Calculated properties

## a free-standing (001) film of 6 cation layers cut from polar orthorhombic (Pca21) HfO2, polar axis c, 1×2 cell, with 2 × (OH⁻ added on the positive face and H⁺ added on the negative face), doped with 2 Al for Hf and 1 O vacancy per 52 Å² cell, dopants in the outermost cation layer at the polarization's positive face
PBEsol on r2SCAN+rVV10 geometries results
remark: the same calculation in r2SCAN+rVV10 missed its lab check; includes a lasting rearrangement of the host; the doped film is only metastable with the dopants in the middle
segregation energy from the film's middle (negative if favorable): -0.700 eV per Al